Simulation summary

* OsSi (space group Pm-3m), free-standing 0.44 nm thick (100) film, 3 atomic layers, both faces Si-terminated: RPBE on rescaled r²SCAN geometries N(E_F) 0.474 states/(eV atom)
* W (wolfram) (space group #229), randomly distributed substitutional Ge on W sites, 6.0 for every 100 atomic sites of the perfect crystal: LDA on PBEsol geometries N(E_F) 0.44 states/(eV atom)
* Al (space group Fm-3m), randomly placed Sb atoms on Al sites, 2.9 per 100 lattice sites: LDA on PBEsol geometries N(E_F) 0.42 states/(eV atom)
* Ta2Si (space group I4/mcm), free-standing 1.16 nm thick (110) film, 11 atomic layers, both faces Ta-terminated and cut 0.75 Å above the next Si layer: PBEsol on rescaled r²SCAN geometries N(E_F) 0.800 states/(eV atom)
* ZrSi2 (space group Cmcm), free-standing 1.73 nm thick (010) film, 11 atomic layers, both faces Si-terminated and cut 2.14 Å above the next Zr layer: RPBE on rescaled r²SCAN geometries N(E_F) 0.491 states/(eV atom)
* Al₃Ir (space group #194), freestanding NW (wire axis ∥ [0001], D = 0.63 nm), wire stoichiometry Al₁₂Ir₄, 16 atoms in the 1D unit cell: PBEsol on rescaled r²SCAN geometries (remark: partly reconstructed from the ideal cut) electronic DOS per atom at the Fermi energy (smearing applied, Fermi energy in the bandgap) 0.305 states/(eV atom)
* Re (rhenium) (space group #194), freestanding (101̄0) thin film (t = 1.91 nm), atomic layers: 16, termination: Re (both surfaces), as-cut outer layer spacing: 0.80 Å: RPBE on rescaled r²SCAN geometries N(E_F) 0.836 states/(eV atom)
* amorphous Ru50Zr50, melt-quenched: GGA-PBEsol (remark: a learned potential made the glass) DOS at the Fermi level 0.80 states/(eV atom)
* MoP (molybdenum monophosphide) (space group #187), freestanding (112̄0) thin film (t = 1.13 nm), 7 atomic planes, ordered array of 5.6 H adatoms per nm² on the upper surface: r²SCAN (remark: magnetic here, unlike the bulk, perhaps spuriously; functionals differ widely on its moments) electronic density of states D(E_F) per atom of the conducting material 0.372 states/(eV atom)
* NiAl (nickel monoaluminide) (space group #221), randomly distributed substitutional P on Al sites, concentration 24% on the aluminum sublattice, 11.8 per 100 sites overall: GGA-PBEsol (remark: many defects may have changed form on relaxing; not fully relaxed) N(E_F) 0.33 states/(eV atom)
* Ni₃Al (trinickel aluminide) (space group #221), random distribution of nickel vacancies, defect site fraction 12.0/100 overall, 16% on Ni sites, spin-polarized with FM initial guess: r²SCAN on PBEsol geometries (remark: any ferromagnetism of this host is weak, and may not be real; a cell changed shape, which a film might not allow; this functional tends to overestimate metals' moments) N(E_F) 0.67 states/(eV atom)
* non-crystalline Ti₇₂C₁₈N₁₀, formed by rapid cooling of the melt: LDA on PBEsol geometries (remark: a learned potential made the glass) DOS at the Fermi level 0.92 states/(eV atom)